compound, theory, remark, result
"cuprite Cu2O(111) on orthorhombic AlGaN2(110) [wurtzite (10-10)], coincidence cell 2", r²SCAN+rVV10, -, work of separation 2.40 J/m²; shortest distance across 1.79 Å; interface dipole 0.0881 eV
Fm-3m Ir(100) on Fm-3m MgO(100), r²SCAN+rVV10, this method failed a lab check: work of separation, work of separation 1.09 J/m²
cubic TaC(100) on AuCu3-type TmIn3(100), r²SCAN+rVV10, -, work of separation 2.34 J/m²; shortest distance across 2.43 Å; contact potential 0.0615 eV
P42/mnm GeO2(110) on P21 Te2O5(001), r²SCAN+rVV10, -, work of separation 0.991 J/m²; shortest distance across 1.82 Å; interface dipole 0.784 eV
rock-salt LiF(100) on cubic CaO(100), r²SCAN+rVV10, -, work of separation 0.438 J/m²; shortest distance across 1.96 Å; interface dipole -0.269 eV
F-43m LiAlGe(110) on Ia-3 La2O3(110), r²SCAN+rVV10, -, work of separation 1.51 J/m²; shortest distance across 1.76 Å; interface dipole 3.12 eV
rhombohedral RbHoSe2(10-14) on monoclinic ZrO2(110), r²SCAN+rVV10, -, work of separation 0.716 J/m²; shortest distance across 2.20 Å; interface dipole 0.138 eV
P63mc ZnO(10-10) on P42/mnm SnO2(110), r²SCAN+rVV10, -, work of separation 1.40 J/m²; shortest distance across 1.87 Å; interface dipole -1.29 eV
cubic NaF(100) on rock-salt HoN(100), r²SCAN+rVV10, -, work of separation 0.414 J/m²; shortest distance across 2.50 Å; interface dipole -1.40 eV
Fm-3m KI(100) on P63mc ZnO(10-10), r²SCAN+rVV10, -, work of separation 0.808 J/m²; shortest distance across 2.56 Å; interface dipole -1.37 eV
orthorhombic Sr2Si(001) on monoclinic As2Te3(100), r²SCAN+rVV10, -, work of separation 1.27 J/m²; shortest distance across 2.41 Å; interface dipole -1.81 eV
cubic ZrIr3(100) on orthorhombic Y3Ge5(001), r²SCAN+rVV10, -, work of separation 5.84 J/m²; shortest distance across 2.43 Å; contact potential 0.747 eV